First-principles data

| compound | space group | theory | formation energy [eV per atom] |
|---|---|---|---|
| FeCoPtNi9 | P3m1 | PET-OMat-S (machine-learned potential) | 0.0 |
| ordered Sn₀.₅Ge₀.₅Bi₂Te₄ | Cm, No. 8 | PBE+D3(BJ) | -0.2 |